First-principles data

| Compound | Case | Theory | Remark | log10(R_Co(0001)/R_HfO$_2$) for uptake at 250 °C |
|---|---|---|---|---|
| bare cobalt(0001) versus amorphous HfO$_2$, OH coverage 6.7 nm⁻² | initial uptake of MoO2Cl2 after the inhibitor (dimethylamino)trimethylsilane (100 Pa; a layer with a one-molecule gap in each cell wherever it stays), partial pressure of the precursor: 10 Pa | transition-state theory on rev-vdW-DF2//r2SCAN+rVV10 (no better than guessing on published processes) | this method missed its lab check on sticking probabilities; first steps on ideal surfaces, not a film's selectivity; one patch of a glass that a learned potential made; this approach missed its lab check on selectivity; uptake on Co(0001) is rough | 0.6 |